compound & case & theory & remark & core-level C 1s binding-energy shift (relative to C bonded to 3 H and C in gaseous Si(nPr)(OMe)3) [eV] \\
\hline
OH-terminated α-cristobalite SiO2(101) bearing 4.9 single Si–OH groups per square nanometer & C atom (in a molecule with no bond to the surface; bonded to 3 H and C) of intact adsorbed Si(nPr)(OMe)3, coverage 0.61 per nm² & HSE06 ΔSCF on r²SCAN+rVV10 geometries & not checked against measurements & 0.64 \\